Calculated properties

compound; space group; case; method; remark; result
vacuum-separated HfO2 (111) slab containing 5 cation layers and constructed from the monoclinic structure (space group P21/c); -; peroxide-type oxygen adsorption on both sides, 4 O per side per 49 Å² cell; one-shot HSE06 on r2SCAN+rVV10 orbitals and geometries; "not checked against measurements; the k-mesh can miss a band edge"; "energy from the valence band maximum to the vacuum level (average of both surfaces) 8.09 eV; electron affinity referenced to the mean vacuum level of the two surfaces 3.44 eV; calculated band gap E_g (counting any surface states) 4.66 eV"
H-transfer step from adsorbed CH3C(C)C(CH)CH2 to the Ru(10-15) surface, CH3C(C)C(CH)CH2* → CH3C(C)C(C)CH2* + H*; -; -; RPBE//rev-vdW-DF2; not checked against measurements; surface reaction energy ΔE, each adsorbate in its own cell -0.84 eV
adsorbed Pt cluster of size n = 3 on Si(111) whose top Si atoms each carry one H; -; putative ground state, reactive adsorption included; r2SCAN+rVV10; "this method missed its lab check; it reacts with the surface, and a lower structure may well be missing"; "E_b/n relative to isolated adatoms (positive = attractive) 0.51 eV; formation energy per atom with respect to bulk metal 0.96 eV; E_b/n relative to isolated gas-phase atoms (positive = bound) 5.15 eV"
methylated a-SiO2 representing SiOCH, with surface densities of 2.8 nm⁻² for Si-CH3 and 1.4 nm⁻² for OH; -; "bis(2,4-dimethylpentadienyl)ruthenium adsorbed on a full inhibitor layer of bis(dimethylamino)dimethylsilane (bound by SiMe2(NMe2)2 + H* → SiC4H12N* + C2H7N; 0.7 per nm²), supercell area 1.45 nm², p_gas = 10 Pa"; transition-state theory on HSE06-D3(BJ)//r2SCAN+rVV10; "not checked against measurements; one patch of a glass that a learned potential made; the slab may have a lower form; with estimated vibrations"; log10(θ) at adsorption-desorption equilibrium for the intact molecule, 250 °C, reactions ignored -8.1
the gas-phase dissociation MgCl(NHMe) → Mg(NHMe) + Cl; -; -; r2SCAN-D4//ωB97X-D3(BJ); not checked against measurements; bond dissociation energy D_0 4.76 eV
gaseous AlI; -; name: aluminium monoiodide; CCSD(T)//ωB97X-D3(BJ); -; "first vertical ionization energy 8.75 eV; IP_ad 8.73 eV"
aqueous cleavage of the Si-N bond of Si(OPO(OH)2)(OH)2-NHSiH3 (a cluster model of nitride in phosphoric acid) by HF with H3O⁺; -; 1 M pre-complexed etchant, +3 explicit H2O, associative route; LC-ωPBE-D3(BJ)/SMD//B3LYP-D4; "this method missed its lab check; the change with temperature is unreliable; ωB97M-V's Si-N barriers are far below those from measured etch rates"; log10 of the pseudo-first-order Eyring rate constant per bond in s⁻¹ at 80 °C and 1 mol/L preassociated etchant 9.7
SiH2Cl2 adsorbed on Si-terminated C54-TiSi2(111) precovered with 8.8 Br per nm²; -; 1.36 nm² cell; rev-vdW-DF2; "this method missed its lab check on clean surfaces; the surface itself rearranges; the layer rearranges into a lower form than its reference; the search may have missed a lower arrangement of the layer; may include a further rebuilding of the surface; the layer is metastable"; E_ads (negative if bound) -0.30 eV
aqueous cleavage of the Si-H bond of Si(AsH2)(SiH3)(OH)-H (a cluster model of silicon with arsenic) by OH⁻; -; associative pathway, 3 additional explicit waters, etchant concentration 1 mol/L; r2SCAN-D4/SMD//B3LYP-D4; "this method missed its lab check; in ωB97M-V/SMD it lies below a neighboring minimum, so is no barrier from that side"; ΔG(separated reactants → H-transfer TS3) at 25 °C 6.0 kJ/mol
orthorhombic Cu3Ge; Pmmn, No. 59; [010](001) slip, slip between neighbouring atomic layers 1.48 Å apart, cell setting with b < c < a; PBEsol on r2SCAN geometries; not checked against measurements; unstable stacking energy, atoms relaxed only perpendicular to the fault plane 1342 mJ/m²
gas-phase dissociation SiH(NMe2)2⁻ → SiH(NMe2)⁻ + NMe2; -; -; ωB97M-V//ωB97X-D3(BJ); not checked against measurements; ΔE_diss(0 K) 3.21 eV
sapphire (Al2O3); -; aluminum-site hafnium (Hf_Al), total magnetic moment 0 μB for q = -1 and 1 μB for q = -2; HSE; such values missed their lab check; PL band width W(0 K) for hole capture by the -2 state 0.68 eV
CH3N(CH)CH3 adsorbate on the Al/Rh-terminated RhAl(110) facet; -; -; rev-vdW-DF2; this method missed its lab check; reaction energy to form it from the gases CH4, NH3 and H2 2.72 eV
bare Mo(110); -; ordered monolayer of the thiol C8H18S (R-SH → RS* + ½ H2, R = octyl), 4.09 molecules per nm², 2 per cell; rev-vdW-DF2; this kind of calculation missed its lab check; coating thickness t (highest atom of the surface before coating to highest atom of the monolayer, H ignored) 9.5 Å
fluorite-type CoSi2; -; cobalt-site vacancy (V_Co); r²SCAN; not checked against measurements; "V_rel -3.7 Å^3; dE_f/dε for biaxial strain in the (001) plane, tension positive 36 meV/%; strain derivative of the defect formation energy under uniaxial tension along [100] 11 meV/%"
O vacancy with 2 added F atoms near the amorphous Al2O3/amorphous In3GaZn2O8 interface; -; at a depth of 0.4 Å in amorphous Al2O3 from interface 2; HISS; "one site in one model; a nearby site is lower; a lower state of another sort isn't counted; includes a wider rearrangement of the stack; a lower structure may be missing; not checked against measurements"; "passivation energy with respect to molecular F2 for E_F at midgap of amorphous In3GaZn2O8 (exothermic < 0) -6.19 eV; passivation energy by reaction with 2 HF molecules and release of H2, negative if exothermic, Fermi level at midgap of amorphous In3GaZn2O8 -0.11 eV"